First-principles data

| Formula | Symmetry | System | Theory | Remark | ⁸⁹Y hyperfine A-tensor eigenvalue of smallest magnitude [MHz] | ⁸⁹Y HFC principal value (middle in magnitude) [MHz] | Largest-magnitude principal value of the ⁸⁹Y hyperfine tensor [MHz] |
|---|---|---|---|---|---|---|---|
| alpha-aluminum(III) oxide | R3̄c | Al-site Y adjacent to Al-site Zn, charge 0, spin 1/2, about C1 symmetry, nucleus: Y with 8 O at 2.07 to 3.04 Å, part of the defect, 4.19 Å from the atom with the most spin | DFT-HSE06 | the isotropic part lacks core polarization | -5.16 | -5.20 | -13.0 |
| bixbyite yttrium sesquioxide | - | Y-site Cu, charge +1, spin 1/2, on the Y site with 6 O at a mean 2.28 Å, about C1 symmetry, nucleus: Y with 6 O at 2.21 to 2.44 Å, 2.33 Å from the atom with the most spin | DFT-HSE06 | hardly checked against measurements for such a metal; the isotropic part lacks core polarization | 5.68 | 5.94 | 6.38 |
| 2H-aluminium nitride | - | Al-site Ge adjacent to Al-site Y, charge 0, spin 1/2, about C1 symmetry, nucleus: Y with 5 N at 2.16 to 2.93 Å, part of the defect, 2.92 Å from the atom with the most spin | DFT-HSE06 | this charge is never the stable one; the isotropic part lacks core polarization | -11.1 | -12.0 | -31.2 |
| o-hafnium(IV) oxide | Pca2₁ | Hf-site Y adjacent to Hf-site Y, charge -1, spin 1/2, about C1 symmetry, nucleus: Y with 7 O at 2.19 to 2.33 Å, part of the defect, 3.86 Å from the atom with the most spin | DFT-HSE06 | this charge is never the stable one; the electron may be partly the host's own; the isotropic part lacks core polarization | 0.38 | 0.50 | 0.53 |